* SiO$_{2}$ layer on the (111) surface of silicon, Si atom (bonded to 3 O at 1.62 to 1.64 Å and 1 Si at 2.38 Å; 1.4 Å from the defect's centre; 3.7 Å into the amorphous SiO2 from the interface) at an O vacancy (charge 0; 5.1 Å into the amorphous SiO2 from the interface) in a stack: PBEsol ΔSCF on HSE06 geometries (remark: atoms' shifts narrowly missed their lab check; one small model of the interface; the frozen core made Si's shifts 12% too large in test molecules; includes this model's interface dipole) Si 2p XPS chemical shift from the mean binding energy inside the defect-free silicon 2.86 eV, initial-state contribution to the Si 2p core-level shift relative to the mean line position inside the defect-free Si 1.08 eV, contribution of final-state effects to ΔE$_{B}$(Si 2p), measured from the mean E$_{B}$ inside the Si without the defect 1.78 eV